First-principles data

At the B2GP-PLYP-D3(BJ)//ωB97X-D3(BJ) level, the gas-phase dissociative ionization e⁻ + MoO2(OMe)2 → MoO2(OMe)⁺ + OCH3 + 2 e⁻ (remark: not checked against measurements) shows a 0 K thermochemical threshold energy of 12.59 eV.
At the B2GP-PLYP-D3(BJ)//ωB97X-D3(BJ) level, electron-impact polar dissociation of Mo(NH3) gas to Mo⁻ + NH3⁺ (remark: not checked against measurements; a ground state's spin is unsure) shows a 0 K thermochemical threshold energy of 9.74 eV.
According to CCSD(T)//ωB97X-D3(BJ), the gas-phase dissociative ionization e⁻ + EtCOOH → C2H5⁺ + HOCO + 2 e⁻ (parent molecule: propionic acid) has a 0 K thermochemical threshold energy of 12.11 eV.
At the CCSD(T)//ωB97X-D3(BJ) level, the gas-phase dissociative electron attachment e⁻ + Mg(tBu)Cl → MgCl⁻ + tBu (remark: not checked against measurements) shows a 0 K thermochemical threshold energy of 0.56 eV.
At the ωB97M-V//ωB97X-D3(BJ) level, dissociative electron ionisation of isolated ScCl3(PH3) (products: ScCl3, PH3⁺, 2 e⁻) (remark: not checked against measurements) shows a 0 K thermochemical threshold energy of 10.71 eV.
At the ωB97M-V//ωB97X-D3(BJ) level, the gas-phase dissociative electron attachment e⁻ + GaMe2(iBu) → GaMe(iBu)⁻ + CH3 (remark: not checked against measurements) shows a 0 K thermochemical threshold energy of 2.16 eV.
At the PBE0-D3(BJ)//ωB97X-D3(BJ) level, the gas-phase ion-pair formation e⁻ + Ni(NMe2) → Ni⁺ + NMe2⁻ + e⁻ (remark: not checked against measurements; the double hybrid and the other functionals disagree) shows a 0 K thermochemical threshold energy of 9.51 eV.
At the PBE0-D3(BJ)//ωB97X-D3(BJ) level, the gas-phase dissociative ionization e⁻ + ZnMeBr → ZnMe⁺ + Br + 2 e⁻ (remark: not checked against measurements) shows a 0 K thermochemical threshold energy of 11.39 eV.